Crystal & Symmetry & System & Theory & Remark & Result \\
\hline
TiCrIr6 & P-6m2 & neutral Cr-on-Ir antisite (site 1 of 2), 24-atom cell, from the pure elements & HSE06 hybrid DFT & doubtful: it includes the strain energy of another functional's geometry & ΔE$_{f}$ -1.00 eV \\
mercury zinc sulfide HgZn$_{2}$S$_{3}$ & R3, No. 146 & point defect Vac$_{\mathrm{S}}$[0] (site 1 of 4), pure-element reservoirs, 24-atom supercell & HSE06 hybrid DFT & doubtful: it includes the strain energy of another functional's geometry & ΔE$_{f}$ 1.82 eV \\
SrSnSeTe & Pmm2, No. 25 & point defect Sn$_{\mathrm{Sr}}$[0], pure-element reservoirs, 32-atom supercell & r²SCAN+rVV10 & - & ΔE$_{f}$ 3.84 eV \\
Sc-Au-Al compound Sc$_{2}$AuAl$_{3}$ & R$\bar{3}$m, No. 166 & point defect In$_{\mathrm{Au}}$, 1 out of 8 & DFT (PBEsol) & - & substitutional energy 1.40 eV \\
TiV3N4 & Pm-3m & - & DFT-LDA & - & ΔH$_{f}$ -1.61 eV per atom \\
Mo-Ni-Ga compound MoNi$_{9}$Ga$_{2}$ & P4/mmm, No. 123 & point defect Ga$_{\mathrm{Mo}}$[0], calculated in a cell of 48 atoms & rev-vdW-DF2 & - & electronic density of states near the Fermi level (within about 0.4 eV) 0.811 states/eV per atom \\
(010) AuSbS$_{2}$ surface & P$\bar{1}$, No. 2 & slab thickness = 11.6 Å & MGGAC & - & ionization potential 5.67 eV \\
Mg2PdGa3 & P63/mmc & (10-10) surface, 13.6 Å film & DFT (PBEsol) & - & electronic density of states near the Fermi level (within about 0.2 eV) 0.266 states/eV per atom \\
Ba3Sr3Ir3AlGa2 & Cm & - & PET-OMat-S (machine-learned potential) & - & Hill-averaged shear modulus G$_{H}$ 6.78 GPa; Young's modulus E in the Hill approximation 17.95 GPa; highest phonon frequency at q = 0 for the cell used in the calculation 312.0 cm⁻¹; excess enthalpy over a mechanical mixture of R3m BaSrIrGa and R3m BaSrIrAl -1.972 meV atom⁻¹; polycrystalline Poisson's ratio ν (Hill average) 0.323; polycrystalline P-wave velocity 2.145 km s⁻¹ \\
ordered CdS$_{0.4}$Te$_{0.6}$ & Imm2, No. 44 & - & DFT (PBEsol) & - & Hill-averaged shear modulus G$_{H}$ 15.26 GPa; Young's modulus E in the Hill approximation 41.30 GPa; polycrystalline Poisson's ratio ν (Hill average) 0.353; polycrystalline P-wave velocity 3.471 km s⁻¹; transverse sound velocity v$_{t}$ of the polycrystalline aggregate 1.652 km s⁻¹ \\
Ti-W-Al-Cu compound Ti$_{2}$W$_{10}$AlCu$_{3}$ & Fmm2, No. 42 & - & SevenNet-0 (machine-learned potential) & - & volume per atom 15.1 Å3/atom \\
Zr-Ti-Ir compound ZrTiIr & C2/m, No. 12 & - & HSE06 hybrid DFT & - & electronic density of states near the Fermi level (within about 0.4 eV) 0.549 states/eV per atom \\
iron chromium selenide FeCr$_{2}$Se$_{4}$ & C2/m, No. 12 & (010)-oriented surface, slab thickness = 3.6 Å & HSE12 & doubtful: it includes the strain energy of another functional's geometry & surface energy 0.57 J m⁻² \\
Ba2Sr3InGa5 & P-6m2 & La substituting for Sr (14-fold site), 1 in 12 & HSE06 hybrid DFT & - & electronic density of states near the Fermi level (within about 0.4 eV) 0.480 states/eV per atom \\
CrAs$_{2}$ (chromium diarsenide) & C2/m, No. 12 & (110)-oriented surface, slab thickness = 8.8 Å & r2SCAN meta-GGA & doubtful & average nearest-neighbor distance ⟨d$_{NN}$⟩ 2.413 Å; film thickness t from the outermost nuclear positions 8.040 Å; minimum nearest-neighbour distance 2.376 Å \\
Zr2Ni4ZnAl & P-3m1 & - & r2SCAN meta-GGA & - & ΔH$_{f}$ -0.53 eV per atom \\
CsFeGaF6 & P312 & neutral O interstitial, 27-atom cell, from the pure elements & r2SCAN meta-GGA & - & ΔE$_{f}$ -1.43 eV \\
1T-niobium diselenide & - & - & HSE06+D3(BJ) & - & electronic density of states near the Fermi level (within about 0.4 eV) 0.413 states/eV per atom \\
Nb-Au compound NbAu$_{2}$ & P6/mmm, No. 191 & point defect Co$_{\mathrm{Au}}$, 1 out of 18 & DFT-LDA & doubtful: it includes the strain energy of another functional's geometry & substitutional energy 0.17 eV \\
lanthanum titanium aluminum sulfide La$_{3}$TiAlS$_{7}$ & P6$_{3}$, No. 173 & point defect Cl$_{\mathrm{S}}$ (site 3 of 3), 1 out of 14 & r2SCAN meta-GGA & - & electronic density of states near the Fermi level (within about 0.4 eV) 0.102 states/eV per atom; DOS spin polarization near E$_{F}$ 42.08 %; net spin magnetization integrated over the cell 5 μB; highest spin moment of any atom 1.516 μB \\
TaCrAlC & P63mc & (10-10) surface, 12.9 Å film & HSE06 hybrid DFT & - & net spin moment 0.60 μB/atom \\
TeS$_{2}$ (tellurium disulfide) & C2, No. 5 & atomically thin sheet, 1-layer-thick film & HSE06+BSE & - & lowest direct exciton binding energy 1.234 eV; energy of the first bright exciton 1.919 eV \\
Zr3Rh2NiGa3 & P-62m & - & PET-OMat-S (machine-learned potential) & - & ΔH$_{f}$ -0.77 eV per atom \\
Na$_{10}$AsPO$_{8}$Te$_{2}$ & P$\bar{4}$m2, No. 115 & - & mBJ & - & m$_{e}$* 0.52 mₑ \\